## ZrO$_{2}$:La (Pca2₁, 6.25% cation-site substitution, 1.56% of O sites vacant for charge balance), -1% biaxially strained (111) film, disorder represented by a single Zr$_{30}$La$_{2}$O$_{63}$ SQS, concerted polarization flip via Pbcm as the oxygens pass between cations from one side of their plane to the other
DFT (PBEsol) results
remark: not checked against measurements
ferroelectric switching barrier: 121.9 meV per formula unit
energy of the polarization-reversed state with respect to the starting state, for a fixed dopant arrangement: 7.5 meV per formula unit
½ΔP on switching, c-axis component: 64.7 μC/cm²

## cyclo[CH$_{2}$CH$_{2}$CH$_{2}$CH$_{2}$CHCH]_ads → cyclo[CH$_{2}$CH$_{2}$CH$_{2}$CHCHCH]_ads + H_ads at the platinum (111) surface
harmonic transition-state theory on optB88-vdW//rev-vdW-DF2 results
remark: the same calculation in rev-vdW-DF2 missed its lab check on barriers
base-10 logarithm of the forward reaction rate constant in s⁻¹ at 200 °C: 6.6
base-10 logarithm of the forward reaction rate constant in s⁻¹ at 300 °C: 7.6
base-10 logarithm of the forward reaction rate constant in s⁻¹ at 400 °C: 8.3
300 °C reverse rate constant per site at unit coverages, log10(k/s⁻¹): 4.8
log10 of the reactive sticking probability at 300 °C: 0.0

## clean Si(001)-2×1, reaction Bi (second layer) + Si (top layer) → Bi (top layer) + Si (second layer) (direct exchange between the top two layers; the two bonded atoms swap places directly, with no adatom or vacancy to help), 2.36 nm² cell
r2SCAN+rVV10 results
remark: not checked against measurements
barrier height with respect to an intermediate: 0.71 eV
activation energy for the back reaction: 2.02 eV

## polar orthorhombic (Pca21) HfO2 with Y on 3.12% of the cation sites and P on 3.12% of the cation sites, stress-free, one quasi-random Hf30YPO64 cell, uniform polarization reversal through the tetragonal structure
r2SCAN+rVV10 results
transition-state cell volume normalised by the number of cation sites: 33.50 Å³
calculated VBM–CBM gap (at the transition state): 4.85 eV

## hydroxylated monoclinic HfO$_{2}$ ($\bar{1}$11) with terminal and bridging OH densities of 2.3 and 2.3 nm⁻², after substitution of Cl for OH at 3.1 nm⁻², one impact of a neutral 50 eV Ar atom, perpendicular incidence, aimed 0.1 Å off the highest Hf atom, path 1.87 Å from O (at the top) and 0.10 Å from Hf (1.0 Å below the top), substrate at 0 K, at maximum force on the projectile
r2SCAN molecular dynamics results
remark: the pseudopotentials make the closest collision's repulsion too high; the total energy wasn't well conserved; one trajectory, not a mean
kinetic energy carried by the projectile: 1.49 eV

## α-cristobalite-type SiO$_{2}$(101) with a surface chlorine concentration of 4.9 × 10¹⁸ atoms m⁻², surface Si atom (bonded to 3 O, and to O of the adsorbate; 2.4 Å below the adsorbate-free surface's top heavy atom) beside reacted O3 (turned into ClO3 (with Cl from the slab, on Si)), surface concentration Γ = 0.61 nm⁻²
r2SCAN on r2SCAN+rVV10 geometries results
remark: other products may be lower
atoms-in-molecules (AIM) charge on Si in the ground state: 3.22 e
Bader charge on Si in the core-hole state, including the charge of the hole: 3.47 e

## interstitial H near the interfaces of the Hf$_{0.5}$Zr$_{0.5}$O$_{2}$/SiO$_{2}$ stack on Si(001), depth 1.3 Å in a-SiO$_{2}$ from interface 1, top Si(001) face/SiO$_{2}$, binds to 1 Si in charge state +1 and to 1 Si in charge state -1
DFT (r2SCAN) results
remark: one site in one model; its rebonding leaves an atom further out short of a bond; not converged with the cell's size; the same calculation in HSE06 missed its lab check
ε(+1/0) − E$_{VBM}$, Si: 0.17 eV

## N dangling bond (backed by two Si) near the interface of Si$_{3}$N$_{4}$ on the polar faces of GaN, 3.3 Å into the amorphous Si3N4 from interface 1, the Ga face, (0001), of GaN against Si3N4, total charge 0, reaction: N• + H2 → N-H + H
DFT (r2SCAN) results
remark: one path at one site in one model; not checked against measurements
formation energy of the initial state from the neutral dangling bond and gas-phase H$_{2}$: 0.45 eV
relative energy of the transition state (zero: separated neutral dangling bond and H$_{2}$ gas molecule): 0.65 eV
E$_{FS}$ relative to neutral DB + H$_{2}$(g): -0.04 eV
ΔE of reaction, isolated reactants to isolated products: -0.04 eV

## AlN(10$\bar{1}$0) passivated with one OH group per top-layer Al and one H atom per top-layer N, reaction O-H* + AlMe3 → O-AlMe2* + CH4 (first ligand exchange), periodic cell with a 0.93 nm² cross section
transition-state theory on rev-vdW-DF2//r2SCAN+rVV10 results
remark: r2SCAN+rVV10 missed its lab check on barriers
log10 of the reaction rate per free site (s⁻¹) from the gas phase at 1 Torr and 400 °C: 4.0
log_10 k(100 °C) for barrier crossing by the adsorbed reactant (k in s⁻¹): 5.1
log_10 k(200 °C) for barrier crossing by the adsorbed reactant (k in s⁻¹): 6.7
log_10 k(300 °C) for barrier crossing by the adsorbed reactant (k in s⁻¹): 7.8
log_10 k(400 °C) for barrier crossing by the adsorbed reactant (k in s⁻¹): 8.5

## Ni$_{2}$AuSn$_{4}$ (space group R$\bar{3}$m)
DFT (r2SCAN) results
remark: not checked against measurements
λ$_{ep}$: 0.280
transport e-ph coupling strength in the a direction, λ$_{tr}$,a: 0.289
λ$_{tr}$,c: 0.296
logarithmic average phonon frequency ω$_{log}$: 12.2 meV

## InGaZnO$_{4}$ (amorphous, low density, 4.75 g/cm³), O atom (neighbours Zn at 1.82 Å (which has 3 O), In at 2.07 Å (6 O), In at 2.12 Å (5 O)), no defects, quench #7, broadening = 1 eV, energy calibrated to expt. ZnO peak
r2SCAN with a full core hole results
remark: not checked against measurements; a learned potential made the glass
X-ray absorption cross-section σ at O K-edge peak 1 of 4: 0.84 Mb
O K-edge absorption cross section at the 2nd of 4 peaks: 0.63 Mb
absolute height of the 3rd of 4 oxygen K-edge absorption peaks: 0.58 Mb
O K-edge absorption cross section at the 4th of 4 peaks: 0.62 Mb

## amorphous oxide of In and Ga in the atomic ratio 1:2, In atom (bonded to 6 O at 2.10 to 2.39 Å), quenched sample no. 7, free of defects
DFT (r2SCAN) results
remark: such values missed their lab check, which had only other elements; a learned potential made the glass
QCC C_Q for In-115: 148 MHz
EFG tensor asymmetry: 0.16

## SiH$_{2}$Cl$_{2}$* → SiHCl$_{2}$* + H* on Ni/Si-terminated NiSi(111) with 1.9 Me-amd per nm², 1.54 nm² cell, Me-amd: N,N'-dimethylacetamidinate
optB88-vdW//rev-vdW-DF2 results
remark: the same calculation in rev-vdW-DF2 missed its lab check on clean surfaces' barriers; the barrier may be too high, as the path starts above the reactants' lowest state; the layer rearranges into a higher form than its reference, and a lower one may exist; the search may have missed a lower arrangement of the layer; the saddle is mainly another motion than the bond's breaking
transition-state energy relative to the gas-phase reactant: -0.18 eV

## gaseous V(SMe)4⁻, triplet, anion of: tetrakis(methanethiolato)vanadium
PBE0-D3(BJ)//ωB97X-D3(BJ) results
remark: the singlet is spin-contaminated, so the true gap is probably about twice this
ΔE(triplet → singlet) excluding zero-point energy: 0.43 eV

## non-crystalline In–Ga–Zn oxide with [In]:[Ga]:[Zn] = 2:1:3, In atom (bonded to 5 O and 1 H; to 5 O without the defect; 1.89 Å from the defect) at interstitial H (charge -1; as H on metal; nearest metals Zn at 1.6 Å, In at 1.9 Å, Zn at 2.4 Å, Zn at 2.5 Å and Ga at 2.9 Å)
DFT (r2SCAN) results
remark: not checked against measurements; a learned potential made the glass; usually not the lowest form at this charge; without the cell's charged background, about 0.2 eV higher per unit of positive charge; with the core hole its sign may differ
initial-state chemical shift of the In 1s binding energy from its mean in the defect-free film: -0.06 eV
initial-state ΔBE(In 1s) vs. the same atom without the defect: -0.23 eV

## Pd2Si (space group P-62m), C migration by the interstitial mechanism, in the fastest direction, along [001], under 1 bar each of CH4 and H2, as if the solution stayed dilute and no compound formed
r2SCAN + harmonic transition-state theory results
remark: not checked against measurements; one saddle of the network is mostly a move of host atoms, with an assumed prefactor; one hop wasn't confirmed by a DFT saddle, so a barrier may be higher
log10 permeability in atoms/(m·s) at 100 °C: -37.1
log10 permeability in atoms/(m·s) at 400 °C: -8.4
log10 permeability in atoms/(m·s) at 800 °C: 5.2

## Ru(0001), with a full layer of H in fcc hollows, C atom (in C8H23N2Si; bonded to 3 H and C; 4.0 Å above the adsorbate-free surface's top heavy atom; one of 2 alike) of reacted SiH2(NEt2)2 (turned into C8H23N2Si (with H from the slab, on Ru)), coverage 0.63 per nm²
RPBE ΔSCF on r2SCAN+rVV10 geometries results
remark: its lab check passed, but had no case like this; other products may be lower; the hole is probably overscreened in this small cell
BE(C 1s) relative to the Fermi edge with single-line experimental calibration: 285.81 eV

## Al3Zr (space group I4/mmm), free-standing 0.96 nm diameter [110] nanowire, D023 structure, 24 atoms per repeat, as Al18Zr6
DFT (r2SCAN) results
remark: magnetic here, unlike the bulk, perhaps spuriously; functionals differ widely on its moments; another spin state competes
Fermi-level DOS per atom: 0.479 states/(eV atom)

## zinc-blende-type GaN alloyed with Fe at a cation fraction of 4.17%, cell and ions relaxed to zero stress, single Ga$_{46}$Fe$_{2}$N$_{48}$ SQS cell
r2SCAN+rVV10 results
V per cation: 22.65 Å³
total magnetic moment of the cell (spin only, ferromagnetic initialization): 10 μB

## amorphous oxide of Ga and Zn in the atomic ratio 5:1, O atom (bonded to 3 Ga; to 2 Ga without the defect; 2.98 Å from the defect) at an O vacancy (charge +2; the missing O was bonded to 3 Ga; nearest metals Ga at 2.1 Å, Ga at 2.6 Å, Ga at 2.7 Å, Ga at 2.9 Å and Ga at 3.8 Å)
DFT (r2SCAN) results
remark: such values missed their lab check; a learned potential made the glass; includes a lasting rearrangement of the glass
C_Q(¹⁷O): 6.33 MHz
EFG tensor asymmetry: 0.66

## an O vacancy near the interface of orthorhombic Hf0.5Zr0.5O2(100) on amorphous Al2O3, 0.1 Å into the orthorhombic Hf0.5Zr0.5O2 from interface 2, total charge +1, reaction: H in the O vacancy → the vacancy + H on a nearby anion
r2SCAN + transition-state theory with a kT/h prefactor results
remark: one path at one site in one model; the reactants have a lower arrangement; not checked against measurements
lg(k$_{f}$/s⁻¹), ZPE-corrected, at 125 °C: -25.8
lg(k$_{f}$/s⁻¹), ZPE-corrected, at 400 °C: -9.7

## reaction MoO2(acac)2* → MoO2(CH3C(O)CHC(CH2)O)(acac)* + H* on Mo(321) precovered with 1.2 acac per nm², 1.67 nm² cell, acac: acetylacetonate
RPBE//rev-vdW-DF2 results
remark: the clean surface was searched harder than the layer; it binds differently on the clean surface
ΔΔE_TS (covered − clean, each vs. gas phase): 1.09 eV

## Co (space group P6$_{3}$/mmc), N atoms dispersed at random in the lattice interstices, 12.0 per 100 host sites, ferromagnetic initial configuration
r2SCAN on PBEsol geometries results
remark: this functional tends to overestimate metals' moments
site-averaged absolute magnetic moment: 1.49 μB
highest absolute value of the atom-resolved magnetic moments m$_{i}$: 1.99 μB

## AlH(CH$_{3}$)Cl + HCl → AlHCl$_{2}$ + CH$_{4}$ (gas-phase protonolysis)
ωB97M-V//ωB97X-D3(BJ) results
remark: this method missed its lab check on activation energies
activation enthalpy at 298 K relative to the separated reactants on the singlet surface: 9.1 kJ mol⁻¹

## a shorted capacitor of polar (Pca21) Hf0.5Zr0.5O2 (001) between Cr(110) electrodes, 8 cation planes thick, ordered alloy, bcc Cr strained to fit the film, abrupt single-domain model, polarization counted from cubic fluorite
PBEsol on r2SCAN+rVV10 geometries results
remark: not checked against measurements; the electrode is strained by up to 5.4%
E$_{⊥}$ in the film (normal to the film plane, negative if opposing P): 1.6 MV/cm

## OH⁻-mediated Si–Ge bond scission in the SiGe model cluster Si(OH)$_{2}$F-GeH$_{3}$ in water, 3 additional explicit water molecules, 1 M etchant, associative mechanism
LC-ωPBE-D3(BJ)/SMD//B3LYP-D4 results
remark: this method missed its lab check
Gibbs free energy of the product complex relative to the separated reactants at 25 °C: -108.9 kJ mol⁻¹

## one Co adatom on monolayer WS$_{2}$ stretched biaxially by 1.5%
DFT (PBEsol) results
remark: the same calculation in r2SCAN+rVV10 missed its lab check on metal adatoms
adatom adsorption energy E$_{ads}$ (gas-phase atom as zero, negative if bound): -3.208 eV

## zincblende SiGe, Mn substituting for Si, an ordered alloy, charge +1, spin 1, about Td symmetry, nucleus: Si with 4 Ge at 2.40 Å, 6.8 Å from the atom with the most spin, mean of 12 alike
r2SCAN on HSE06 geometries results
remark: may be spin-contaminated
Voronoi atomic spin population ρ: -0.002 electrons

## isolated W adatom on a pseudomorphic Ir monolayer on Rh(111)
RPBE results
remark: the same calculation in r2SCAN+rVV10 missed its lab check on metal adatoms; the added element's arrangement is assumed
adatom adsorption energy E$_{ads}$ (gas-phase atom as zero, negative if bound): -6.318 eV

## Si(100)-(2×1):H,NH$_{2}$ (one of each per dimer, NH$_{2}$ at the same end of every dimer in a row), band of the Si-N stretch of NH2 bonded to Si (2 modes per cell) at the reacting site after the step N-H* + SiMe3(NMe2) → N-SiMe3* + HNMe2, lateral cell size 1.2 nm²
rev-vdW-DF2 results
remark: the product may have lower forms
intensity-weighted average harmonic wavenumber: 765 cm⁻¹

## (112) slab of tetragonal WSi$_{2}$ with one Zr atom substituted at the W site 3.1 Å below its Si-terminated surface
rev-vdW-DF2 results
remark: this method missed its lab check on pure metals
substitution energy of Zr for W relative to bulk Zr and bulk W: -0.06 eV
ΔE$_{seg}$ (this site minus the equivalent site at 5.1 Å depth): -0.34 eV

## BN (space group F-43m), C on N's site next to interstitial H, charge -1, spin 1/2, about Cs symmetry
PBEsol on HSE06 geometries results
remark: this charge is never the stable one
integrated spin density summed over all B sites: 0.68 electrons
integrated spin density summed over all C sites: 0.02 electrons
integrated spin density summed over all H sites: 0.05 electrons
integrated spin density summed over all N sites: 0.25 electrons